Computed values

1. D019 Co3Ti(0001) surface, 8.2 Å thick film: DFT (PBEsol) work function 4.93 eV
2. MgPSn, (10-11)-oriented film, thickness t ≈ 8 Å (ordered-cell indices), Ge substitution at the outermost Sn sites: SCAN+rVV10 work function 4.27 eV
3. tetragonal AlIr4(001) surface (space group I4/m), 9.6 Å thick film: r2SCAN meta-GGA work function 5.30 eV
4. scandium nickel borocarbide (ScNi2B2C), (100)-oriented film, thickness t ≈ 8 Å (ordered-cell indices), Cu substitution at the outermost Ni sites: DFT (PBEsol) work function 4.51 eV
5. hexagonal AuLaSi(11-20) surface (space group P-6m2), 10.8 Å thick film: r2SCAN meta-GGA work function 3.67 eV
6. tetragonal NbNi2Si2(100) surface (space group I4/mmm), 5.4 Å thick film: HSE06 hybrid DFT work function 4.79 eV
7. orthorhombic AsRu6Ti5(001) surface (space group Immm), 6.4 Å thick film: HSE06 hybrid DFT work function 4.63 eV
8. hexagonal Ca3GaIn2Mg3(10-10) surface (space group P-62m), 20.6 Å thick film: HSE12 work function 3.12 eV